First-principles data

Task: estimate the AMSET (on r2SCAN's bands) result for orthorhombic perovskite InLaO3 (wavelength: 213, thickness: 1200, diameter: 40, bias: 3, gap: HSE06, bands: semilocal).
Answer: electron drift mobility in the photodiode 49.9 cm²/(V s) and μh (photodiode) 10.7 cm²/(V s)